DFT results

Formula	Space group	Method	Surface energy [J/m2]
ZnAl<sub>2</sub>SiN<sub>4</sub>(101) surface	P-42m	r2SCAN meta-GGA	2.64
GaCr<sub>2</sub>Te<sub>4</sub>(211) surface	Fd-3m	r2SCAN meta-GGA	0.45